formula; space group; method; direction-averaged CLTE (PBEsol, full QHA, T = 300 K) [ppm/K]; PBEsol share of the thermal expansion from γ > 0 modes offset by γ < 0 modes at 300 K [%]
Co₈GaMn₈Ti₁₅; No. 216; PBEsol; 8.2; 0.00